DFT results

compound	space group	theory	result
Ga2SiF6	Pnnm	r2SCAN+SOC	SOC-induced valence-band spin splitting 0.00 meV; VB spin-splitting coefficient α 0.00 eV Å; conduction-band spin splitting 0.00 meV; coefficient α of the linear-in-k spin splitting in the conduction band 0.00 eV Å
VPbTlO5	C2/c	r2SCAN+SOC	SOC-induced valence-band spin splitting 0.00 meV; VB spin-splitting coefficient α 0.00 eV Å; conduction-band spin splitting 0.00 meV; coefficient α of the linear-in-k spin splitting in the conduction band 0.00 eV Å
H5As3O10	P-1	r2SCAN+SOC	SOC-induced valence-band spin splitting 0.00 meV; VB spin-splitting coefficient α 0.00 eV Å; conduction-band spin splitting 0.00 meV; coefficient α of the linear-in-k spin splitting in the conduction band 0.00 eV Å
ZrPbK2S4	P2/m	r2SCAN+SOC	SOC-induced valence-band spin splitting 0.00 meV; VB spin-splitting coefficient α 0.00 eV Å; conduction-band spin splitting 0.00 meV; coefficient α of the linear-in-k spin splitting in the conduction band 0.00 eV Å
C7H8N2O4	P-1	r2SCAN+SOC	SOC-induced valence-band spin splitting 0.00 meV; VB spin-splitting coefficient α 0.00 eV Å; conduction-band spin splitting 0.00 meV; coefficient α of the linear-in-k spin splitting in the conduction band 0.00 eV Å
PaS2O8I	P-3m1	r2SCAN+SOC	SOC-induced valence-band spin splitting 0.00 meV; VB spin-splitting coefficient α 0.00 eV Å; conduction-band spin splitting 0.00 meV; coefficient α of the linear-in-k spin splitting in the conduction band 0.00 eV Å
CaZn2(AsO4)2·4H2O	Pc	r2SCAN+SOC	SOC-induced valence-band spin splitting 0.00 meV; conduction-band spin splitting 0.00 meV
BaB2F8	R-3m	r2SCAN+SOC	SOC-induced valence-band spin splitting 0.00 meV; VB spin-splitting coefficient α 0.00 eV Å; conduction-band spin splitting 0.00 meV; coefficient α of the linear-in-k spin splitting in the conduction band 0.00 eV Å